DFT results

CCSD(T)//ωB97X-D3(BJ) gives the ligand-exchange pathway from MoO2F2 + Si2H6 to MoH(O)2F + SiH3SiH2F in the gas phase (remark: not checked against measurements) a ΔH of reaction at 298 K of 2.5 kJ/mol.
ωB97M-V//PBE0-D3(BJ) gives the gas-phase reaction Sc(OMe)3 + NH3 → Sc(NH2)(OMe)2 + MeOH (remark: not checked against measurements) an enthalpy change of the reaction at 298 K of 71.8 kJ/mol, a reaction Gibbs free energy at 298 K and 1 bar of 68 kJ/mol, a reaction Gibbs free energy at 500 K and 1 bar of 63 kJ/mol and a reaction Gibbs free energy at 700 K and 1 bar of 57 kJ/mol.